Simulation summary

HgZn2SeTe2 (P3m1), (10-10) plane strained biaxially by +1.5% / r²SCAN / computed band gap: 0.4 eV
Ba3Zr2O7 (I4/mmm) / HSE / computed band gap: 4.6 eV
AuBiCl4 (C2/m) / PBE+rVV10L / computed band gap: 1.0 eV
Bi2Se2Te, free-standing 2D crystal / HSE / computed band gap: 1.7 eV
Ga4Se3S (R3m), (0001) plane strained biaxially by -1.6% / r²SCAN / computed band gap: 1.6 eV
antifluorite Be2C / GW (G0W0 from LDA) / computed band gap: 2.1 eV
PbGeZrTiO6 (Pmm2) / DFT-LDA / computed band gap: 1.6 eV
Zn2SeTe (R3m) / PBE0@PBE / computed band gap: 2.1 eV [observed: ZnSe0.5Te0.5 (alloy, F-43m): band gap = 2.12 eV]
CrMnTe2 (P4/mmm) / WC / computed band gap: 0.0 eV
MgCo5O6 (Cm) / GGA-PBE (remark: doubtful: the gap is so narrow that the bands may be crossed or inverted) / computed band gap: 0.0 eV
otavite (CdCO3) (R-3c) / PBE0@PBE / computed band gap: 5.2 eV
cubic SrZrO3 (Pm-3m) / GW (G0W0 from PBE) / computed band gap: 4.9 eV